DFT results

r²SCAN gives tetragonal MnMo3Co4 (space group No. 139) an E_form of 0.19 eV/atom. mBEEF predicts that tetragonal ScAlN2 (space group No. 141) ((110)-plane biaxial strain: -1.5%) has a total energy per atom referenced to zero strain of 8.022 meV atom⁻¹ and a mean in-plane stress σ_∥ (positive = tensile) of -8.800 GPa. SG4 gives orthorhombic ZrGeO4 (space group No. 65) (+1.5% biaxial strain in (001), no Poisson relaxation) a total energy per atom referenced to zero strain of 6.332 meV atom⁻¹ and a mean in-plane stress σ_∥ (positive = tensile) of 6.351 GPa. GGA-PBEsol predicts that monoclinic NaFeTiS4 (space group No. 8) (at a pressure of 2.5 GPa) has a magnetization M of 0.12 μB per atom.